Calculations on the Zr-Cr-Mn-Co compound Zr₂CrMnCo₂ (space group #63) with r2SCAN (remark: doubtful: it relaxed to a cell whose proportions differ from the given one's by over 8%) yield a density of electronic states g(E) within roughly 0.4 eV on either side of the Fermi level of 0.752 states/eV per atom, a DOS spin polarization near E_F of -8.56 % and a highest spin magnetic moment among all atomic sites of 3.069 μB. Calculations on the Ti-V-Cr compound TiVCr (space group #74) with r2SCAN yield a formation energy from the elements of 0.3 eV per atom. With PBEsol+D3(BJ), we obtain for SiCl₄ (space group #217) (external pressure of 1 GPa) a harmonic average of the effective mass of holes over crystal directions of 1.904 m_e. With SG4, we obtain for Pb3CdSSe3 (space group Cm) a volume per atom of 26 A^3/atom.